{"compound": "monoclinic Ti3IrSi4", "space_group": "Pm, No. 6", "system": "Ge on the Si site (site 2 of 4), x_Ge = 12.5%", "method": "PBEsol", "cell parameter a [Å]": 4.930, "length of lattice vector b [Å]": 3.781, "lattice parameter c [Å]": 6.152, "mean dopant–neighbour distance over the 9 closest atoms [Å]": 2.606, "relative change in mean atomic volume [%]": 1.277}
{"compound": "CoNiCuAl3", "space_group": "Amm2", "system": "(010) surface, 8.2 Å film", "method": "vdW-DF-cx", "work function φ [eV]": 4.63}
{"compound": "hP12-WB2", "space_group": "P63/mmc, No. 194", "system": "neutral native B interstitial, supercell of 48 atoms", "method": "PBEsol", "largest displacement of a host atom [Å]": 0.069}
{"compound": "monoclinic As2Te3", "space_group": "C2/m, No. 12", "system": "isolated sheet, thickness of 3 layers", "method": "HSE06", "remark": "doubtful: the step to a band edge, which was taken from another method's bands, may not hold here", "E_vac − E_CBM [eV]": 4.16}
{"compound": "monoclinic ordered Ga0.75Al0.25Sb0.25P0.25As0.5", "space_group": "Pm, No. 6", "method": "PBEsol", "enthalpy of formation [eV/atom]": -0.29}
{"compound": "Li4Cd2SnPd", "space_group": "P4/mmm", "method": "LAK", "density of electronic states g(E) within roughly 0.4 eV on either side of the Fermi level [states/eV per atom]": 0.264}
{"compound": "La2Pd2Cd", "space_group": "P4/mbm", "system": "(101) surface, 3.5 Å film", "method": "r²SCAN+rVV10", "remark": "doubtful", "density of electronic states g(E) within roughly 0.2 eV on either side of the Fermi level [states/eV per atom]": 0.704}
{"compound": "spinel ZnIn2O4", "space_group": "Fd-3m", "system": "neutral Zn vacancy, 28-atom cell", "method": "PBE", "average outward displacement of the defect's nearest neighbors [Å]": 0.184, "largest displacement of a host atom [Å]": 0.184}
{"compound": "cristobalite-type BPO4", "space_group": "I-4", "system": "Cd substituting for B, 1 in 5", "method": "PBE", "net spin magnetization integrated over the cell [μ_B]": 1, "largest on-site spin moment [μ_B]": 0.051}
{"compound": "orthorhombic KAuS", "space_group": "Cmcm, No. 63", "method": "r²SCAN+D4", "enthalpy of formation [eV/atom]": -0.88}
{"compound": "triclinic ordered Zr0.5Ti0.5SiO4", "space_group": "P1, No. 1", "method": "GLLB-SC", "theoretical Eg [eV]": 6.85}
{"compound": "trigonal Ti2VCN2", "space_group": "P3m1, No. 156", "method": "LDA", "remark": "doubtful: it includes the strain energy of another functional's geometry", "enthalpy of formation [eV/atom]": -1.64}
{"compound": "tetragonal KGaF4", "space_group": "I-4m2, No. 119", "method": "LDA", "electron effective mass [m₀]": 0.67}
{"compound": "2H-Au", "system": "(10-10) facet, 5.0 Å thick film", "experimental value": "Au (fcc, Fm-3m): mean surface energy 1.4 J/m² (solid surface tension)", "method": "r²SCAN", "remark": "doubtful: it includes the strain energy of another functional's geometry", "specific surface energy [J m⁻²]": 0.74}
{"compound": "orthorhombic SrCaGe", "space_group": "Pnma, No. 62", "method": "PBEsol", "enthalpy of formation [eV/atom]": -0.63}
{"compound": "S phase (MgCuAl2)", "system": "(001) facet, 14.1 Å thick film", "method": "r²SCAN", "density of electronic states g(E) within roughly 0.2 eV on either side of the Fermi level [states/eV per atom]": 0.344}
{"compound": "trigonal VZrTiN3", "space_group": "P3m1, No. 156", "system": "P on the N site (next to 3 Ti and 3 V), site fraction 1/12", "method": "PET-OMAD-S (machine-learned potential)", "ΔE_sub [eV]": 2.40}
{"compound": "orthorhombic WGeSi", "space_group": "Cmcm, No. 63", "method": "PBE", "Debye temperature from elastic wave velocities [K]": 515.1}
{"compound": "CoNiAl2", "space_group": "Pmc21", "system": "(010) surface, 14.8 Å film", "method": "PBEsol", "density of electronic states g(E) within roughly 0.2 eV on either side of the Fermi level [states/eV per atom]": 0.583}
{"compound": "trigonal Cd4Hg2SSe5", "space_group": "P3m1, No. 156", "method": "HSEsol", "theoretical largest gap near EF [eV]": 0.671, "theoretical electronic gap between occupied and empty levels [eV]": 0.671}
{"compound": "HfMoAs4", "space_group": "Cm", "system": "(010) surface, 10.1 Å film", "method": "MACE-MPA-0 (machine-learned potential)", "specific surface energy [J m⁻²]": 1.28}
{"compound": "trigonal MgAlInTiN4", "space_group": "P3m1, No. 156", "system": "neutral N monovacancy (next to 1 Al, 1 In and 3 Mg), supercell of 32 atoms", "method": "PBEsol", "remark": "doubtful", "net spin magnetization integrated over the cell [μ_B]": 0.109, "largest on-site spin moment [μ_B]": 0.023}
{"compound": "rhombohedral ordered Sc0.5In0.25Al0.25N", "space_group": "R-3m, No. 166", "system": "(11-20) facet, 7.9 Å thick film", "method": "PBE0", "E_vac − E_CBM [eV]": 2.39}
{"compound": "tetragonal In3AsSb2", "space_group": "I-4m2, No. 119", "system": "(100) facet, 4.5 Å thick film", "method": "PBEsol", "E_vac − E_CBM [eV]": 3.95}